First-principles data

TiRu₂IrAl₂ in Cmmm; PET-OMat-S (machine-learned potential); incompressibility: 212 GPa